K2Au (I4/mcm)
functional: DFT (r2SCAN)
minimum plasma energy over polarizations: 2.29 eV
flat-surface solar absorptance: 59 %
plasmonic quality factor −ε_1/ε_2 at 555 nm: 0.00
optical reflectance for 555 nm light: 38 %
light transmittance τ_v of a layer of thickness 10 nm under daylight illumination: 73 %
reflectivity difference ΔR between polarisations at λ = 555 nm: 26 points

Pt4Sc5Si6 (No. 71)
functional: DFT (r2SCAN)
minimum plasma energy over polarizations: 1.41 eV
middle principal plasma frequency normalised by the highest: 0.71
imaginary part of the interband dielectric function averaged over 800–2500 nm: 21.9

ordered Na0.5Li0.5In (No. 216), wavelength: 633, thickness: 10
functional: DFT (PBE)
minimum plasma energy over polarizations: 3.82 eV
first plasmon energy: 10.25 eV
optical reflectance for 633 nm light: 75 %
plasmonic quality factor −ε_1/ε_2 at 633 nm: 0.59
L*: 89
CIE a*: 0.00

CuLiSb (No. 129)
functional: DFT (r2SCAN)
minimum plasma energy over polarizations: 4.02 eV
flat-surface solar absorptance: 40 %
plasmonic quality factor −ε_1/ε_2 at 555 nm: 0.83
optical reflectance for 555 nm light: 48 %
light transmittance τ_v of a layer of thickness 10 nm under daylight illumination: 79 %
reflectivity difference ΔR between polarisations at λ = 555 nm: 39 points

MoO3Tl (No. 221)
functional: DFT (r2SCAN)
minimum plasma energy over polarizations: 4.88 eV
flat-surface solar absorptance: 56 %
light transmittance τ_v of a layer of thickness 200 nm under daylight illumination: 0.0 %

CaNbO3 (No. 74)
functional: DFT (r2SCAN)
minimum plasma energy over polarizations: 3.99 eV
flat-surface solar absorptance: 50 %
light transmittance τ_v of a layer of thickness 200 nm under daylight illumination: 24 %

Al4MgPt4 (No. 83), wavelength: 633, thickness: 10
functional: DFT (PBE)
minimum plasma energy over polarizations: 4.70 eV
optical reflectance for 633 nm light: 54 %
plasmonic quality factor −ε_1/ε_2 at 633 nm: 0.38
L*: 78
CIE a*: 0.00
colour coordinate b*: 2

S8Sn3Ta (No. 164), wavelength: 633, thickness: 200
functional: DFT (PBEsol)
minimum plasma energy over polarizations: 0.41 eV
middle principal plasma frequency normalised by the highest: 1
photon-energy span of the optically clear window above the lowest-lying plasmon mode: 0.00 eV
optical reflectance for 633 nm light: 35 %
plasmonic quality factor −ε_1/ε_2 at 633 nm: 0.00
L*: 64

Pd3C2O2 (P-31m), wavelength: 775, thickness: 10
functional: r²SCAN+rVV10
minimum plasma energy over polarizations: 0.10 eV
middle principal plasma frequency normalised by the highest: 1
optical reflectance for 775 nm light: 40 %
plasmonic quality factor −ε_1/ε_2 at 775 nm: 0.00
L*: 69
CIE a*: -2

In3Sr (No. 221), wavelength: 532, thickness: 10
functional: DFT (PBEsol)
minimum plasma energy over polarizations: 6.70 eV
optical reflectance for 532 nm light: 84 %
plasmonic quality factor −ε_1/ε_2 at 532 nm: 2.32
L*: 93
CIE a*: -2
colour coordinate b*: 4

LiAg4SbO4 (P2/c)
functional: r²SCAN+rVV10
minimum plasma energy over polarizations: 1.10 eV
flat-surface solar absorptance: 63 %
plasmonic quality factor −ε_1/ε_2 at 633 nm: 0.00
optical reflectance for 633 nm light: 12 %
light transmittance τ_v of a layer of thickness 10 nm under daylight illumination: 79 %
reflectivity difference ΔR between polarisations at λ = 633 nm: 22 points

Li2MgSn2 (No. 139), wavelength: 300, thickness: 10
functional: DFT (PBE)
minimum plasma energy over polarizations: 2.96 eV
optical reflectance for 300 nm light: 74 %
plasmonic quality factor −ε_1/ε_2 at 300 nm: 1.49
L*: 87
CIE a*: 2
colour coordinate b*: 13